compound	space group	method	wavelength (dip in reflectance) [nm]	reflectance (dip in reflectance) [%]
Ba2In7Ga	P-4m2	r2SCAN	670	58
cubic Ca4P	Pm-3m	r2SCAN+rVV10	420	32
monoclinic MnH2Te2	C2/m	r2SCAN+rVV10	450	26
tetragonal Ba8Bi4O3	I4/mmm	r2SCAN+rVV10	420	25
tetragonal V2Co9Ni	P4/mmm	r2SCAN	500	61
tetragonal CaAu2Ge2	I4/mmm	r2SCAN	640	40
rhombohedral Ba2SrMg9	R-3m	r2SCAN	510	64
rhombohedral Sc4CuAu3	R-3m	r2SCAN	500	25
cubic ScPdZnAl	F-43m	r2SCAN	430	31
Ca3YMg4	P4/mmm	r2SCAN	440	52
tetragonal PtAuZn2	P4/mmm	r2SCAN	480	46
monoclinic Ca4RuIn	C2/c	r2SCAN	400	46
Hf2PdCu3Al2	P-4m2	r2SCAN	430	36
cubic NiPtCuGa	F-43m	r2SCAN	620	51
cubic TiNi4Ir	F-43m	r2SCAN	670	61
cubic ZnAl3	Pm-3m	r2SCAN	690	76